Q: What does LAK on r2SCAN geometries give for an In atom (bonded to 6 O at 2.10 to 2.45 Å) in amorphous InGaZnO₄ quenched at 270 K/ps (quenched sample no. 6, free of defects) (remark: such values missed their lab check, which had only other elements; a learned potential made the glass)?
A: The nuclear quadrupole interaction constant C_Q(¹¹⁵In) is -238 MHz.